DFT results

cubic zirconia(111) covered by barium orthoplumbate (001); r²SCAN+rVV10; work of separation 0.963 J/m²; shortest film–substrate distance 1.92 Å; interface dipole -2.77 eV
Fd-3m SrPd2(111) on P6/mmm ZrB2(0001); r²SCAN+rVV10; work of separation 3.65 J/m²; shortest film–substrate distance 2.35 Å; contact potential across the interface -3.24 eV